MgCdZnTe<sub>3</sub>, (010) slab, slab thickness of about 9 Å, indexed in the ordered cell, Te atoms nearest the surface replaced with S
functional: HSE06 hybrid DFT
theoretical E<sub>g</sub>^dir: 2.323 eV

SrMgAu5 [I-4m2], (100) surface, 10.7 Å film
functional: HSE12
near-Fermi-level density of states (DOS, window half-width ≈ 0.2 eV): 0.310 states/eV per atom

fluorite-type PtAl<sub>2</sub> [Fm-3m], Si substituting for Pt, 1-in-8 replacement
functional: PET-OMat-S (machine-learned potential)
substitution energy: 2.1 eV

CsTlCu<sub>2</sub>Cl<sub>4</sub> [I222], (010) surface plane, d<sub>slab</sub> = 11.9 Å
functional: HSE06 hybrid DFT
surface energy σ: 0.1 J/m²

B20 RuSi, Ir substituting for Ru, x_Ir = 12.5%
functional: r2SCAN meta-GGA
lattice parameter a: 4.714 Å
doped-site bond distance d<sub>avg</sub>, averaged over the 13 nearest neighbours: 2.711 Å
volumetric strain based on volume per atom: 0.586 %

HfNi<sub>6</sub>Sb [P4/mmm]
functional: GGA-PBEsol
near-Fermi-level density of states (DOS, window half-width ≈ 0.4 eV): 0.534 states/eV per atom

ZnTe [P6422], (11-20) surface, 7.1 Å film
functional: HSE06 hybrid DFT
electron affinity (EA): 3.9 eV
observed: ZnTe (zincblende, F-43m): electron affinity = 3.53 eV

KCuSe [P6<sub>3</sub>/mmc], (11-20) surface plane, d<sub>slab</sub> = 4.1 Å
functional: HSE06 hybrid DFT
electron affinity (EA): 1.6 eV

Sr2ZnPAs [Cmc21], (100) surface, 6.3 Å film
functional: HSE06 hybrid DFT
remark: doubtful: it includes the strain energy of another functional's geometry
surface energy σ: 0.9 J/m²

YGa<sub>3</sub> [R-3m]
functional: WC
near-Fermi-level density of states (DOS, window half-width ≈ 0.4 eV): 0.339 states/eV per atom

Y2NiAl8 [P4/mmm], neutral Al vacancy (site 2 of 3), 33-atom cell
functional: r2SCAN meta-GGA
average displacement of first-nearest-neighbor atoms away from the defect site: -0.005 Å
maximum host-atom displacement: 0.041 Å

Ca2RhPt3Si4 [P-4m2], neutral Ca-on-Pt antisite (4-fold site), 40-atom cell
functional: GGA-PBEsol
near-Fermi-level density of states (DOS, window half-width ≈ 0.4 eV): 0.426 states/eV per atom